Calculated properties

| Formula | System | Functional | Result |
|---|---|---|---|
| w-aluminium nitride | hafnium–silicon complex (HfAl–SiAl), charge -1, spin 1/2, about Cs symmetry, nucleus: Al with 4 N at 1.86 to 1.89 Å, 3.36 Å from the atom with the most spin, mean of 2 alike | HSE06 | quadrupole coupling eQVzz/h of ²⁷Al -2.08 MHz; field-gradient asymmetry η 0.73; net spin on the atom (in its Voronoi cell) 0.007 electrons; net s spin on the atom (in its PAW sphere) 0.003 electrons; net p spin on the atom (in its PAW sphere) 0.003 electrons; net d spin on the atom (in its PAW sphere) 0.001 electrons |
| alpha-aluminum(III) oxide | calcium–germanium complex (CaAl–GeAl), charge +1, spin 1/2, about C1 symmetry, nucleus: Al with 6 O at 1.84 to 1.98 Å, 1.87 Å from the atom with the most spin | PBEsol on HSE06 geometries | quadrupole coupling eQVzz/h of ²⁷Al -1.29 MHz; net spin on the atom (in its Voronoi cell) -0.003 electrons |